Calculated properties

At the DFT-PBEsol level, LiH (#225) shows a formation energy of -0.45 eV/atom. As measured, it has a formation enthalpy of -91 kJ/mol (NaCl type, 298 K).

According to r²SCAN+U, La4Mn2PdPtO12 (P-1) has a formation energy of -2.63 eV/atom.

According to DFT-HSE06, AcOBr (#129) has a computed least direct gap of 5.36 eV.

At the r²SCAN+rVV10 level, W3Se2Br12 (P-1) shows a volume of 28.2 Å³/atom.